First-principles data

Crystal & Symmetry & Functional & Remark & Heat of formation [eV per atom] \\
\hline
SnTiS$_2$Te$_2$ & #156 & rVV10 & - & -0.57 \\
Fe2Pd3Zn & P4/mmm & PBEsol & - & -0.20 \\
NiPtCo & #44 & PET-OMat-S (machine-learned potential) & - & -0.08 \\
TiIr4Al3 & I4/mmm & PBEsol & - & -0.93 \\
AlZnBO$_4$ & #82 & r2SCAN+D4 & doubtful: it includes the strain energy of another functional's geometry & -2.61 \\
InAg$_2$CaS$_4$ & #121 & PBEsol & - & -0.73 \\
Zn$_2$Cd$_2$BeTe$_5$ & #44 & SCAN+rVV10 & doubtful: it includes the strain energy of another functional's geometry & -0.41 \\
In$_2$SiGeO$_6$ & #157 & r2SCAN+D3(BJ)-ATM & - & -1.94 \\
MoZrHfN$_3$ & #186 & PBEsol & - & -1.29 \\
Ca2In4S7O & R3m & HSE06 & doubtful: it includes the strain energy of another functional's geometry & -1.16 \\
AgYBaS$_3$ & #63 & SCAN+rVV10 & doubtful: it includes the strain energy of another functional's geometry & -1.96 \\
LuCuOS & Cmme & SevenNet-0 (machine-learned potential) & - & -2.03 \\